Calculated properties

| Crystal | Symmetry | System | Method | d_min(Al–S), q = +1 [Å] | off-centre displacement of the Al atom at charge +1 [Å] | d_min(Al–S), q = 0 [Å] | off-centre displacement of the Al atom at charge 0 [Å] | d_min(Al–S), q = -1 [Å] | off-centre displacement of the Al atom at charge -1 [Å] |
|---|---|---|---|---|---|---|---|---|---|
| Ge4SeS3 | P-1 | Al on Ge's site, an ordered alloy, on the 2i site with 3 S neighbours at a mean 2.44 Å | DFT-HSE06 | 2.25 | 0.70 | 2.33 | 0.23 | 2.35 | 0.10 |